First-principles data

formula	symmetry	case	functional	result
Ti2N	P42/mnm	Fe migration by the vacancy mechanism, on Ti's site, paired with a vacancy of Ti	RPBE on r²SCAN geometries	local magnetic moment on Fe in the most stable configuration 1.76 μ_B
hexagonal Ti2AlC	P6_3/mmc	Fe_i defect	optB86b-vdW on r²SCAN geometries	local magnetic moment on Fe 1.26 μ_B
hexagonal MoC (molybdenum monocarbide)	P-6m2	Fe_Mo defect	PBEsol on r²SCAN geometries	local magnetic moment on Fe 0 μ_B
cubic ZrC (zirconium carbide)	Fm-3m	Fe diffusion by exchange with a vacancy, substitutional on the Zr site, paired with V_Zr	PBEsol on r²SCAN geometries	local magnetic moment on Fe in the most stable configuration 1.09 μ_B